compound	symmetry	case	functional	result
ScNiAs	F-43m	-	HLE17	hole eff. mass (directional harmonic avg.) 0.273 m₀
AlB3Sb2As2	Cm	-	HSE06	calculated Eg^dir 0.577 eV
Ta3MoRu4Au4	Imm2	-	MACE-MPA-0 (machine-learned potential)	average volume per atom 16.3 Å^3/atom
TaPd2	Cmcm	(001)-plane biaxial strain: -0.8%	PBEsol	calculated band gap 0.00 eV